* NaAlS2 (space group R-3m), Ca on Na's site: a hydrogen-like model (on r²SCAN's band mass) (remark: a hydrogen-like estimate) donor ionization energy 0.05 eV, depth of the deepest CTL from the closest band edge 0.05 eV
* La2ZnO4 (space group I4/mmm), Sr on La's site: r²SCAN, against HSE06's band edges donor ionization energy 2.12 eV